La on Hf's site in a stack of amorphous HfO2 between TiN(001) electrodes with 5.2 more O per nm² (2.9 Å from the electrode's outer plane at interface 1, at a site bonded to 1 N + 7 O, 8.6×10¹³ per cm²) was studied in DFT-PBEsol (remark: one site in one model; includes a wider rearrangement of the stack; not checked against measurements), where its ΔEf at the electrode Fermi energy (reference states: dhcp-La, hcp-Hf) equals -0.11 eV.